Simulation summary

isolated Cu adatom on Cu(110) biaxially stretched by 3% by transition-state theory on r²SCAN+rVV10 (remark: not checked against measurements; the prefactor is assumed, and may be tenfold off) -> rate per path of exchange with a surface atom (25 °C) 410000 s⁻¹, rate per path of exchange with a surface atom (100 °C) 9.3e+06 s⁻¹, rate per path of exchange with a surface atom (250 °C) 3.2e+08 s⁻¹, rate per path of exchange with a surface atom (400 °C) 2.3e+09 s⁻¹
one Mo adatom on Mo(110) with substitutional Sn at x = 0.25 in the first atomic layer by transition-state theory on PBEsol with r²SCAN+rVV10's prefactor (remark: not checked against measurements; the added element's arrangement is assumed; the prefactor is assumed, and may be tenfold off) -> rate per path of exchange with a surface atom (25 °C) 1.1e-23 s⁻¹, rate per path of exchange with a surface atom (100 °C) 1.5e-16 s⁻¹, rate per path of exchange with a surface atom (250 °C) 2.1e-08 s⁻¹, rate per path of exchange with a surface atom (400 °C) 0.00070 s⁻¹
single Ru adatom on the W_0.75Ni_0.25 top layer of W(110) by transition-state theory on r²SCAN+rVV10 (remark: not checked against measurements; the added element's arrangement is assumed; the prefactor is assumed, and may be tenfold off) -> rate per path of exchange with a surface atom (25 °C) 1.3e-10 s⁻¹, rate per path of exchange with a surface atom (100 °C) 3.9e-06 s⁻¹, rate per path of exchange with a surface atom (250 °C) 0.48 s⁻¹, rate per path of exchange with a surface atom (400 °C) 320 s⁻¹